Simulation summary

CsI [Fm$\bar{3}$m] was studied in DFT (r2SCAN), where its ν$_{H}$ equals 0.301. Measurements on CsI (CsCl type, Pm-3m) find a Poisson's ratio of 0.255 (286 K, Hill average from single-crystal constants, ultrasonic pulse).
N$_{2}$NbTi [P3m1] was studied in DFT-PBEsol, where its formation energy per atom equals -1.15 eV atom⁻¹.
Within PBE+D3(BJ), ordered W$_{0.5}$Mo$_{0.5}$SSe [Pm] (+1.5% uniaxial strain along [100]) is found to have a strain energy per atom of 2.543 meV/atom and a σ$_{uniaxial}$ (tensile > 0) of 2.908 GPa.
AlLa$_{2}$PtSn$_{2}$ [Imm2] (+2.4% biaxial strain in the (001) plane) was studied in SevenNet-l3i5 (machine-learned potential), where its cell volume per atom equals 27.3 Å³ per atom.
Within DFT-PBEsol, cubic Cs$_{3}$Sb (-3% uniaxial strain along [110]) is found to have a CBM effective mass of 0.14 mₑ.
Within DFT-PBE, ordered Mg$_{0.25}$Cd$_{0.75}$Se [P3m1] is found to have a cell volume per atom of 29.1 Å³ per atom.
K4Ag2AsBi [Amm2] was studied in DFT-PBEsol, where its cell volume per atom equals 31.9 Å³ per atom.
ordered PbHf$_{0.5}$Ti$_{0.5}$O$_{3}$ [P4mm] was studied in DFT-PBEsol, where its static dielectric constant equals 149.4.
Ni$_{3}$Sn$_{4}$ [C2/m] (-0.5% uniaxial strain along [010]) was studied in DFT-PBE, where its density of electronic states g(E) within roughly 0.2 eV on either side of the Fermi level equals 0.436 states/eV per atom, its strain energy per atom equals 0.138 meV/atom and its σ$_{uniaxial}$ (tensile > 0) equals -0.464 GPa.
HgO$_{6}$Zn$_{5}$ [P3m1] was studied in DFT-PBEsol (remark: doubtful: it includes the strain energy of another functional's geometry), where its formation energy per atom equals -1.22 eV atom⁻¹.
NbO$_{4}$Zr [P4/mmm] was studied in PBE+D3(BJ)-ATM, where its formation energy per atom equals -2.86 eV atom⁻¹.
CoFe$_{3}$Ni$_{7}$Pd [Pmm2] (+1.5% biaxial strain in the (001) plane) was studied in EAM (force field), where its cell volume per atom equals 11.6 Å³ per atom.
Within hybrid DFT (HSE06), ordered In$_{0.2}$Ga$_{0.4}$Al$_{0.4}$P [Imm2] (-1.2% biaxial strain in the (010) plane) is found to have a theoretical bandgap energy of 2.06 eV.
Within DFT-PBE, ordered Sr$_{0.5}$Ca$_{0.5}$TiO$_{3}$ [P4/mmm] is found to have a CBM effective mass of 0.54 mₑ.
Within DFT-PBE, AsGa$_{2}$In$_{2}$N$_{3}$ [Pm] is found to have a cell volume per atom of 16.5 Å³ per atom.
BrO$_{2}$Ta [P4/mmm] was studied in DFT (r2SCAN), where its formation energy per atom equals -2.35 eV atom⁻¹.
Within DFT-PBE, Mn$_{2}$NiS$_{2}$Se [P3m1] (remark: doubtful: it includes the strain energy of another functional's geometry) is found to have a formation energy per atom of -0.36 eV atom⁻¹.
Within revPBE+D3(BJ), Pb4C3Ge [Amm2] (-2% uniaxial strain along [001]) is found to have a theoretical bandgap energy of 0.00 eV.
Within PET-OMat-S (machine-learned potential), Cu$_{3}$Pt$_{3}$Si$_{2}$ [Pmmm] is found to have a G$_{Hill}$ of 44.93 GPa and a Hill-averaged Young's modulus of 124.7 GPa.
ordered Mg$_{0.25}$Hg$_{0.5}$Zn$_{0.25}$Te [Pmm2] was studied in DFT-PBE (remark: doubtful: it includes the strain energy of another functional's geometry), where its formation energy per atom equals -0.41 eV atom⁻¹.
A 2D slab of ordered WSe$_{1.5}$Te$_{0.5}$ (+3.2% biaxial strain in its plane) was studied in WC (remark: doubtful), where its harmonic average of the effective mass of holes over crystal directions equals 2.116 mₑ.
NbO$_{6}$Sr$_{2}$Zr [Pmm2] (at 6 GPa) was studied in PET-MAD-S 1.6 (machine-learned potential), where its cell volume per atom equals 13.3 Å³ per atom.
CdZnTe2 [Pmn21] was studied in DFT-PBE, where its cell volume per atom equals 32.8 Å³ per atom.
Within DFT-PBEsol, BaHfSi3O9 [P-6c2] (+1.6% biaxial strain in the (0001) plane) (remark: doubtful) is found to have a harmonic average of the effective mass of holes over crystal directions of 2.776 mₑ.